According to LAK ΔSCF on r2SCAN geometries, an O atom (of a hydroxyl; neighbours Zn at 2.04 Å (which has 5 O), Zn at 2.04 Å (4 O), Zn at 2.09 Å (4 O); H at 1.002 Å; 1.0 Å from the defect) at interstitial H (charge -1; as a hydroxyl; nearest metals Zn at 2.3 Å, Zn at 2.5 Å, Zn at 2.5 Å, Zn at 2.6 Å and Ga at 2.9 Å) in amorphous In-Ga-Zn oxide (In:Ga:Zn = 1:1:4) (remark: a learned potential made the glass; it may ionize in a larger cell; metals trap two of the electrons, and in HSE06 such forms are almost never as stable as charge +1; includes a lasting rearrangement of the glass; without the cell's charged background, about 0.2 eV higher per unit of positive charge) has an O 1s XPS binding energy shift vs. the mean over O atoms in the defect-free film of 1.12 eV.

According to DFT (r2SCAN), an In atom (bonded to 6 O; 3.72 Å from the defect) at an O vacancy holding two H (charge +2; as one H on metal and a hydroxyl; the missing O was bonded to 3 In and 1 Ga; nearest metals In at 2.1 Å, Ga at 2.2 Å, In at 2.2 Å, In at 2.5 Å and In at 3.4 Å) in amorphous oxide of In and Ga in the atomic ratio 3:1 (remark: not checked against measurements; a learned potential made the glass; without the cell's charged background, about 0.2 eV higher per unit of positive charge; with the core hole its sign may differ) has an In 1s XPS binding energy shift (initial-state approximation) referenced to the mean of all In sites in the defect-free film of 0.32 eV and an initial-state In 1s core-level shift (CLS) from the same atom's binding energy in the pristine structure of 0.29 eV.

According to hybrid DFT (HSE06), interstitial H near the interface of SiO2 on relaxed Si0.75Ge0.25(001) (5.8 Å into the amorphous SiO2 from interface 2, bonded to 1 O at charge +1, bonded to 1 Si at charge -1) (remark: one site in one model; its depth differs with its charge) has a total spin magnetisation in charge state +1 of 0.00 μ_B, a H–O bond length, the shortest bond of the H atom, in charge state +1 of 1.001 Å and a net atomic charge on the H atom from IAO population analysis, charge state +1 of 0.42 e.

According to DD-PBE0 on r2SCAN geometries, amorphous Ta3N5 with one added La atom (charge +3, mean over cells) (remark: not checked against measurements; a learned potential made the glass; a lower path may be missing) has an effective migration barrier over 10 Å, measured from the lowest site of 6.36 eV.

At the r2SCAN on HSE06 geometries level, Te on O's site in alpha-quartz SiO2 (P3221) (charge +1, spin 1/2, about C1 symmetry, nucleus: O with 2 Si at 1.60 to 1.62 Å, 3.07 Å from the atom with the most spin) shows a ¹⁷O nuclear quadrupole coupling e²Qq/h of -4.73 MHz and a spin density integrated over the atom's Voronoi cell of 0.026 electrons.

According to binary-encounter-Bethe (BEB) theory on G0W0 levels//ωB97X-D3(BJ), gaseous ZnMe(OMe) (name: methoxo(methyl)zinc) (remark: not checked against measurements) has a total electron-impact ionization cross section at 70 eV of 10.9 Å², a total electron-impact ionization cross section at 100 eV of 11.0 Å², a total electron-impact ionization cross section at 200 eV of 9.37 Å², a total electron-impact ionization cross section at 500 eV of 6.01 Å² and a total electron-impact ionization cross section at 1000 eV of 3.82 Å².

According to RPBE, Zn diffusion along the coincidence interface of Cu(111) with Si-terminated 3C-SiC(111) (matched at 13:9 surface cells, rotated by 13.9°, SiC strained by -1.4% and -1.4%) (remark: the same calculation in r2SCAN missed its lab check; an idealized interface) has an activation enthalpy of diffusion in the [-101] direction, including any defect formation enthalpy of 1.38 eV, an activation enthalpy of diffusion in the [1-21] direction, including any defect formation enthalpy of 1.38 eV, a minimum activation energy over directions, referenced to bulk diffusion of -0.26 eV and an activation energy of the triple product sδD_gb minus that of bulk diffusion (easiest direction) of -0.29 eV.

According to r2SCAN+rVV10, a single Cr adatom at an A step (with a square microfacet) of Al(111) (remark: this method missed its lab check on metal adatoms) has a step-foot adsorption energy, E_ads = E(slab+atom) − E(slab) − E(atom) of -2.993 eV.

According to r2SCAN ΔSCF, a Zn atom (with a share of the trapped electrons; neighbours O at 1.98, 2.02 and 2.11 Å; nearest metal In at 2.62 Å; 1.27 Å from the defect) at an O vacancy (charge 0; the missing O was bonded to 2 In and 1 Zn; nearest metals Zn at 1.3 Å, In at 2.1 Å, In at 2.2 Å, Ga at 2.9 Å and Ga at 3.0 Å) in amorphous In-Ga-Zn oxide (In:Ga:Zn = 2:1:3) (remark: not checked against measurements; a learned potential made the glass) has a Zn 2p XPS binding energy shift vs. the mean over Zn atoms in the defect-free film of 0.17 eV.

At the hybrid DFT (HSE06) level, V_O near the orthorhombic Hf0.5Zr0.5O2(100)/amorphous Al2O3 interface (3.9 Å into the amorphous Al2O3 from interface 2, at a site bonded to 3 Al) (remark: one site in one model; a nearby site is lower; a lower state of another sort isn't counted; includes a wider rearrangement of the stack; not converged with the cell's size; a lower structure may be missing; this method missed its lab check; includes rebonding) shows a ΔQ (+2/0) of 18.4 amu^½ Å.

According to DFT (r2SCAN), InSb (space group F-43m) doped with 2.3×10²⁰ cm⁻³ Mg occupying 1.56% of the In sublattice (periodic array of neutral dopants, at the undoped r2SCAN+rVV10 lattice, no spin-orbit coupling) (remark: the same calculation in HSE06 missed its lab check) has a computed carrier-induced bandgap shift at matched hole density (undoped host, uniform neutralising background) of 0.002 eV, a blue shift of the absorption edge of the undoped host at the same hole concentration in jellium of 0.259 eV, an optical mass m_opt with the acceptors replaced by host atoms and jellium at the same hole count of 0.365 m₀ and a ħω_p (unscreened, undoped host with jellium background, equal hole density) of 0.922 eV.

At the rev-vdW-DF2 level, adsorbed CH3CH2I on Ru(0001) with preadsorbed CO at 9.8 per nm² (1.02 nm² cell) (remark: this method missed its lab check on clean surfaces) shows a ΔE_ads (negative for stable adsorption) of -1.37 eV and a shift in adsorption energy vs. the clean surface (positive if weaker) of 0.06 eV.

According to r2SCAN on HSE06 geometries, Zr at the Al position adjacent to Mg at the Al position (Zr_Al–Mg_Al) in α-Al2O3 (charge -1, spin 1/2, about C1 symmetry, nucleus: Zr with 6 O at 1.97 to 2.21 Å, part of the defect and with the most spin) (remark: not checked against measurements) has a ⁹¹Zr nuclear quadrupole coupling constant (NQCC) of -43.6 MHz.

At the r2SCAN with HSE06 band edges level, a Na interstitial (Na_i) in ordered ZnSe0.25S0.75 (P-43m, no. 215) (an ordered alloy, with the pure elements as reservoirs) (remark: a lower state may be missing; not checked against measurements) shows a ΔHf (EF = E_VBM + Eg/2) of 0.06 eV and a lowest-formation-energy charge state at midgap of 1 e.

According to DFT (r2SCAN), the O-S pair (O off-centre on a vacant Ir site and S off-centre on a vacant Ir site) in Ir (Fm-3m, no. 225) (108-site supercell, 2.92 Å apart, on lattice sites 2.72 Å apart, sharing no host neighbours, O beside 3 Ir, S beside 4 Ir) has a V_rel(pair) − ΣV_rel(isolated defects) of 0.1 Å³, a largest displacement among the host lattice atoms of 0.13 Å, a Bader charge on O of -0.80 e, a shortest oxygen-iridium distance of 1.99 Å, an off-centre shift of oxygen relative to its lattice site of 1.07 Å and a Bader charge on S of -0.18 e.

According to r2SCAN+rVV10, the reaction Si-N + HCl → Si-Cl + H-N of one molecule with one Si-N bond in a-Si4O5N2 (at one 1.62 Å bond picked for a low transition state, with the attacked Si bonded to 4 N, and the leaving N to 2 Si at an angle of 142° to the bond, at the transition state) (remark: a learned potential made the glass; the attacked bond doesn't fully break) has a Bader charge on the attacked Si atom of 3.10 e, a net Bader charge on the departing N of -2.16 e, a QTAIM charge of the molecule's Cl atom of -0.53 e and a QTAIM charge of the transferred H atom of 0.41 e.

At the HSE06 ΔSCF level, an O atom (bonded to 1 H at 0.97 Å, 1 Zn at 1.96 Å and 1 Hf at 2.18 Å; bonded to the added H; 0.7 Å into the amorphous InGaZn4O7 from the interface) at an O vacancy with added 2 H (charge +4; 2.0 Å into the amorphous InGaZn4O7 from the interface) in a stack of amorphous InGaZn4O7 with an amorphous HfO2 overlayer (remark: atoms' shifts narrowly missed their lab check; one small model of the interface; includes a wider rearrangement of the stack; the passivant doesn't stay bonded at the defect) shows a ΔEB(O 1s) referenced to the average line position inside the a-InGaZn4O7 layer without the defect of 1.65 eV.

At the r2SCAN on HSE06 geometries level, Zr at the La position adjacent to Hf at the La position (Zr_La–Hf_La) in A-La2O3 (charge +1, spin 1/2, about Cs symmetry, nucleus: Hf with 6 O at 2.12 to 2.14 Å, part of the defect, 4.0 Å from the atom with the most spin) (remark: this charge is never the stable one; the isotropic part lacks core polarization) shows a ¹⁷⁷Hf Fermi contact hyperfine interaction of 17.4 MHz and a ¹⁷⁷Hf dipolar HFC A_dip (A∥ = A_iso + 2A_dip) of 0.57 MHz.

According to r2SCAN on PBEsol geometries, randomly placed Mg atoms on Si sites in NiSi (Pnma) (3.1 per 100 lattice sites, or 6% of the Si sites) has a DOS at EF of 0.23 states/(eV atom).

According to DD-PBE0 on HSE06 geometries, W on Ga's site in zinc-blende GaAs (F-43m) (charge +1, spin 1, about Td symmetry, nucleus: As with 4 Ga at 2.45 to 2.46 Å, 6.18 Å from the atom with the most spin, mean of 12 alike) has an eQV_zz/h at the ⁷⁵As nucleus of 12.0 MHz and a spin density integrated over the atom's Voronoi cell of 0.003 electrons.

According to LAK on r2SCAN geometries, an In atom (bonded to 5 O; to 6 O without the defect; 2.88 Å from the defect) at an O vacancy (charge +2; the missing O was bonded to 3 In and 1 Ga; nearest metals Ga at 2.0 Å, In at 2.3 Å, In at 2.4 Å, In at 2.9 Å and In at 3.5 Å) in amorphous In-Ga-Zn-O (In:Ga:Zn = 10:1:1) (remark: such values missed their lab check, which had only other elements; a learned potential made the glass; includes a lasting rearrangement of the glass) has a ¹¹⁵In NQCC (C_Q) of 345 MHz.

At the transition-state theory on r2SCAN+rVV10 level, the reaction NH2N(CH3)2(g) → NH2* + N(CH3)2* (dissociative adsorption; NH2 goes to the N rest atom and N(CH3)2 to the Ga adatom) at an adatom and the nearest rest atom (bare Ga and bare N) on Ga-adatom-stabilized clean GaN(000-1)-(2×2) surface (1.05 nm² cell) (remark: this method missed its lab check on barriers) shows a log10(rate/s⁻¹) per free site from the gas at 1 Torr, 700 °C of 3.3, a log10(rate/s⁻¹) per free site from the gas at 1 Torr, 900 °C of 3.0, a log10(rate/s⁻¹) per free site from the gas at 1 Torr, 1100 °C of 2.7, a log10[k(700 °C)/s⁻¹], starting from the adsorbed state of 5.0, a log10[k(900 °C)/s⁻¹], starting from the adsorbed state of 6.3 and a log10[k(1100 °C)/s⁻¹], starting from the adsorbed state of 7.3.

According to ωB97M-V/SMD//B3LYP-D4, the transition state in the aqueous cleavage of the Al-N bond of Al(NH2)2(NH3)-NHAl(NH2)2(NH3) (a cluster model of AlN) by HCl (3 further explicit waters, etchant at 1 mol/L, its parts already together, direct path with no adduct; at this point: Al-Cl forms and Al-N breaks) has an Al–N(leaving group) Wiberg bond index of 0.13, an IAO charge on the central Al atom of 1.29 e, an IAO-derived partial atomic charge on the N being displaced of -1.05 e and a bond order (Wiberg) of the nascent Al–Cl bond of 0.53.

At the DFT (r2SCAN) level, Al3Sc intermetallic (Pm-3m, no. 221) (L12 structure, under a constant hydrostatic pressure of 8 GPa, in tension along [111], other stresses relaxed, stress and strain counted from the hydrostatic state) shows an ε_trans along [1-10] at ε_axial = +1% of -0.2 %, an ε_trans along [1-10] at ε_axial = +2.5% of -0.4 %, an ε_trans along [1-10] at ε_axial = +5% of -0.7 %, an ε_trans along [1-10] at ε_axial = +7.5% of -1.0 %, an ε_trans along [1-10] at ε_axial = +10% of -1.2 % and an ε_trans along [1-10] at ε_axial = +12.5% of -1.4 %.